{"formula": "rhombohedral Bi2Te3", "xc": "G0W0 from HSE06 with spin-orbit coupling", "signed inversion gap at the G0W0 level (negative when bands are inverted) [eV]": -0.22, "G₀W₀ margin of the topological class [eV]": 0.22, "lasting inversion energy E_inv at the G_0W_0 level [eV]": -0.22}
{"formula": "trigonal Sr2OsC2", "sg": "P-3m1", "xc": "r2SCAN meta-GGA", "mean atomic volume [Å³ per atom]": 21.3}
{"formula": "trigonal Ni4Co3V9B18N18Cl32", "sg": "P3m1", "xc": "r2SCAN+rVV10", "theoretical density [g/cm3]": 2.96, "formation energy ΔEcp relative to the most competing phases [meV per atom]": 25, "atomisation energy per atom [eV atom⁻¹]": 5.24}
{"formula": "tetragonal Mn2Ti7Nb2N9", "sg": "I4/mmm", "xc": "r2SCAN meta-GGA", "theoretical density [g/cm3]": 6.21, "formation energy ΔEcp relative to the most competing phases [meV per atom]": 41, "atomisation energy per atom [eV atom⁻¹]": 6.35, "Fermi-level density of states [per eV per atom]": 0.41}
{"formula": "Sc2TiPt3", "sg": "Immm", "xc": "r2SCAN meta-GGA", "total magnetic moment per atom [μB per atom]": 0.00}
{"formula": "MoMn4Fe3", "sg": "R-3m", "xc": "r2SCAN meta-GGA", "max. atomic moment [μB]": 3.65, "μ_0M_s [T]": 0.00, "Fermi-level spin polarization magnitude [%]": 0.00, "energy of the lowest non-ferromagnetic order relative to the ferromagnetic state [meV per magnetic atom]": -116}
{"formula": "Bi6IrO12", "sg": "R-3", "xc": "r2SCAN meta-GGA", "theoretical density [g/cm3]": 10.10, "formation energy ΔEcp relative to the most competing phases [meV per atom]": 57, "atomisation energy per atom [eV atom⁻¹]": 4.03}
{"formula": "rhombohedral Ti2V3S6", "sg": "R-3", "xc": "r2SCAN meta-GGA", "max. atomic moment [μB]": 2.09, "μ_0M_s [T]": 0.00, "energy of the lowest non-ferromagnetic order relative to the ferromagnetic state [meV per magnetic atom]": -136}
{"formula": "rhombohedral YCrS3", "sg": "R3c", "xc": "HSE06 hybrid DFT", "calculated band-gap energy [eV]": 1.35}
{"formula": "orthorhombic KAg2NbSe4", "sg": "Ama2", "xc": "HSEsol", "calculated smallest valence-to-conduction band separation at the same k-point [eV]": 2.25, "calculated SOC-corrected band gap [eV]": 2.21, "theoretical density [g/cm3]": 4.69, "formation energy ΔEcp relative to the most competing phases [meV per atom]": 15}
{"formula": "monoclinic FePdF4", "sg": "C2/m", "xc": "r2SCAN+U", "calculated smallest valence-to-conduction band separation at the same k-point [eV]": 1.08}
{"formula": "monoclinic LaNbS4", "sg": "P2_1/c", "xc": "r2SCAN+rVV10", "theoretical density [g/cm3]": 4.43, "formation energy ΔEcp relative to the most competing phases [meV per atom]": 117, "atomisation energy per atom [eV atom⁻¹]": 5.47}
{"formula": "trigonal CrMoO3", "sg": "P-3", "xc": "r2SCAN+U", "total magnetic moment per atom [μB per atom]": 0.00}
{"formula": "YBiO4", "sg": "P21/c", "xc": "r2SCAN meta-GGA", "total magnetic moment per atom [μB per atom]": 0.00}
{"formula": "rhombohedral AuScO", "sg": "R-3m", "xc": "r2SCAN meta-GGA", "formation enthalpy [eV atom⁻¹]": -2.31}
{"formula": "triclinic Tm4B3C4", "sg": "P-1", "xc": "r2SCAN meta-GGA", "theoretical density [g/cm3]": 8.83, "formation energy ΔEcp relative to the most competing phases [meV per atom]": -14, "Fermi-level density of states [per eV per atom]": 0.16}
{"formula": "Sr3La2As4", "sg": "C2/m", "xc": "PET-MAD, harmonic, on a structure that the potential relaxed and DFT didn't", "minimum optical mode frequency at Γ from a machine-learning force field (MLFF, imaginary modes negative) [cm⁻¹]": 7, "maximum phonon frequency at Γ from a machine-learned interatomic potential (no NAC) [cm⁻¹]": 196, "MLIP-predicted frequency of the softest cell-doubling mode (negative for an unstable mode) [cm⁻¹]": 3, "frequency of the most unstable phonon mode with a machine-learned interatomic potential (negative, or 0 if all modes are stable) [cm⁻¹]": 0, "maximum phonon frequency (machine-learning potential) [cm⁻¹]": 213, "average phonon frequency from a machine-learning interatomic potential [cm⁻¹]": 116}
{"formula": "ZnSc2S4 thiospinel", "xc": "r2SCAN meta-GGA", "electronic part of the relative permittivity at the r²SCAN level": 6.79}
{"formula": "Ti6Mn9BeGa2", "sg": "C2", "xc": "r2SCAN meta-GGA", "shear modulus of elasticity [GPa]": 73, "Young's modulus E [GPa]": 169}
{"formula": "orthorhombic BaCdSe2", "sg": "Pnma", "xc": "r2SCAN+rVV10", "shear modulus of elasticity [GPa]": 21, "Young's modulus E [GPa]": 53}
{"formula": "MnTi2Te4", "sg": "P-3m1", "xc": "r2SCAN+rVV10", "mean atomic volume [Å³ per atom]": 25.4}
{"formula": "rhombohedral MgNiO3", "sg": "R-3", "xc": "r2SCAN meta-GGA", "theoretical density [g/cm3]": 4.69, "atomisation energy per atom [eV atom⁻¹]": 4.72}
{"formula": "Cu4PtO5", "sg": "Cccm", "xc": "r2SCAN+U+rVV10", "theoretical density [g/cm3]": 7.94, "formation energy ΔEcp relative to the most competing phases [meV per atom]": 2}
{"formula": "NaFe5O8", "sg": "P-3c1", "xc": "r2SCAN+U", "total magnetic moment per atom [μB per atom]": 0.00}
{"formula": "orthorhombic ScZr5O9Se2F", "sg": "Pmm2", "xc": "r2SCAN meta-GGA", "shear modulus of elasticity [GPa]": 52, "Young's modulus E [GPa]": 128}
{"formula": "PdZrF8", "sg": "Pmn21", "xc": "r2SCAN+rVV10", "formation enthalpy [eV atom⁻¹]": -2.70}
{"formula": "tetragonal La3V4Fe3", "sg": "P4/nmm", "xc": "r2SCAN meta-GGA", "remark": "the magnetic order is undecided", "max. atomic moment [μB]": 2.35, "μ_0M_s [T]": 0.08, "Fermi-level spin polarization magnitude [%]": 6}
{"formula": "monoclinic Cu3Ti2Ta2O12", "sg": "C2/m", "xc": "r2SCAN+U", "remark": "not an altermagnet", "spin polarisation of the current along its most favourable direction [%]": 0.00, "largest altermagnetic band splitting [eV]": 0.00, "avg. altermagnetic splitting ΔE_avg [eV]": 0.000}
{"formula": "tetragonal Mg2PdPt", "sg": "P4/mmm", "xc": "r2SCAN meta-GGA", "mean atomic volume [Å³ per atom]": 15.5}
{"formula": "trigonal NiPd3Cu2", "sg": "P-3m1", "xc": "GGA-PBEsol", "compression modulus [GPa]": 193}
{"formula": "Sc3RhO6", "sg": "Ia-3", "xc": "r2SCAN+rVV10", "mean atomic volume [Å³ per atom]": 11.5}
{"formula": "rhombohedral TiV3C4", "sg": "R-3m", "xc": "r2SCAN meta-GGA", "compression modulus [GPa]": 307}